{"compound": "UZrC2", "space_group": "R-3m", "system": "neutral carbon monovacancy (V_C)", "method": "DFT (r2SCAN)", "change of the net moment by a vacancy [μB]": 1.36}
{"compound": "Mg6ZnAlSbTe7", "space_group": "Pm", "method": "hybrid DFT (HSE06)", "calculated band gap [eV]": 2.6}
{"compound": "RbBa2O(PO4)", "space_group": "I4/mcm", "method": "DFT (r2SCAN)", "volume [Å³ per atom]": 17}
{"compound": "Pb2HfO6", "space_group": "P42/mnm", "system": "neutral O vacancy, O-rich", "method": "DFT (r2SCAN)", "formation energy [eV]": 2.4}
{"compound": "CaMo3Se4", "space_group": "P-1", "method": "hybrid DFT (HSE06)", "calculated band gap [eV]": 1.7}
{"compound": "V2MoRu (210)", "space_group": "Fm-3m", "method": "r2SCAN+rVV10", "work function [eV]": 4.3}
{"compound": "BaSrCa5Bi2SiO6", "space_group": "Fmm2", "method": "DFT (r2SCAN)", "remark": "with most of the surface rearranged", "share of the equilibrium shape on its main form of face [%]": 48}
{"compound": "BiNb2S4", "space_group": "R-3m", "method": "optB88-vdW", "formation energy [eV per atom]": -1.0}
{"compound": "GdHg11PSe4S7", "space_group": "Pc", "method": "r2SCAN+rVV10", "formation energy [eV per atom]": -0.3}
{"compound": "NiGaSi", "space_group": "F-43m", "system": "hydrogen at an interstitial site (H_i)", "method": "DFT (r2SCAN)", "remark": "in a cell of 12 atoms", "volume that one added H atom takes up [Å³]": 2.8}
{"compound": "magnesium gallium selenide (MgGa2Se4)", "space_group": "P2/m", "method": "r2SCAN+rVV10", "volume [Å³ per atom]": 24}
{"compound": "LuAgCu3In3Si4S16", "space_group": "P-4", "method": "the study of doping limits (r2SCAN, against HSE06's band edges)", "p-type doping limit above the valence-band top [eV]": 1.22, "n-type doping limit below the conduction-band bottom [eV]": 1.27, "lower doping limit [eV]": 1.22}
{"compound": "RaNbO3", "space_group": "Cmcm", "method": "r2SCAN+rVV10", "magnetic moment [μB per atom]": 0.0}
{"compound": "Y2Co2O7 (100)", "space_group": "Fd-3m", "method": "DFT (r2SCAN)", "surface energy [J/m²]": 1.9}
{"compound": "Pt7Al (102)", "space_group": "P4/mbm", "method": "DFT (r2SCAN)", "remark": "on (102), with the saddle 0.30 eV below the gas", "barrier to splitting gaseous H2O in r2SCAN [eV]": 0.00}
{"compound": "Al2GeTe", "space_group": "I-42d", "method": "hybrid DFT (HSE06)", "magnetic moment [μB per atom]": 0.0}
{"compound": "NbRe5N3", "space_group": "P63mc", "method": "DFT (r2SCAN)", "magnetic moment [μB per atom]": 0.0}
{"compound": "La2SnO", "space_group": "Cmcm", "system": "elements: metals", "method": "DFT (r2SCAN)", "energy of the cheapest swap of two unlike atoms [eV]": 5.79}
{"compound": "Cd3Ga2Ge3O12", "space_group": "Ia-3d", "method": "DFT (r2SCAN)", "formation energy [eV per atom]": -1.8}
{"compound": "HgAl2S4", "space_group": "Fd-3m", "method": "hybrid DFT (HSE06)", "calculated band gap [eV]": 2.4}
{"compound": "SrBe4O5", "space_group": "C2", "method": "hybrid DFT (HSE06)", "calculated band gap [eV]": 6.0}
{"compound": "K2Ba3Hf2O5ClF5 (001)", "space_group": "P4/nmm", "method": "HSE06, as a correction to r2SCAN+rVV10", "ionisation energy by HSE06 [eV]": 8.04, "electron affinity by HSE06 [eV]": 3.34}
{"compound": "Co2MoO4(TeO3)", "space_group": "R3", "method": "r2SCAN+U+rVV10", "bulk modulus [GPa]": 42}
{"compound": "NaRuO3", "space_group": "Pnma", "method": "DFT (r2SCAN)", "shear modulus [GPa]": 98, "Young's modulus [GPa]": 244}
{"compound": "ScCo2Ge", "space_group": "Fm-3m", "method": "DFT (r2SCAN)", "calculated band gap [eV]": 0.0}
{"compound": "YMoN3", "space_group": "C2/c", "method": "DFT (r2SCAN)", "magnetic moment [μB per atom]": 0.0}
{"compound": "Sc8Ag4Ga3Sn", "space_group": "P4/mmm", "method": "DFT (r2SCAN)", "calculated band gap [eV]": 0.0}
{"compound": "DyAu2Al2", "space_group": "P4/nmm", "method": "DFT (r2SCAN)", "remark": "4f levels left out", "calculated band gap [eV]": 0.0}
{"compound": "Mg32TeSe25S6", "space_group": "P3m1", "method": "a search for hops corrected in HSE06 (with a learned potential, which alone relaxed some or all structures)", "migration barrier for Mg by vacancies along the easiest path, by HSE06 [eV]": 0.84}
{"compound": "LiMgNiSb (110)", "space_group": "F-43m", "method": "DFT (r2SCAN)", "adsorption energy of whole H2 in r2SCAN [eV]": -0.35}
{"compound": "Bi2Sn2Se5", "space_group": "P2_1/m", "method": "r2SCAN+rVV10", "bulk modulus [GPa]": 32}
{"compound": "Li4CdGe2Te2Se5", "space_group": "Cc", "method": "r2SCAN+rVV10", "density [g/cm³]": 4.30, "energy above competing phases [meV/atom]": 18, "cohesive energy [eV/atom]": 3.25}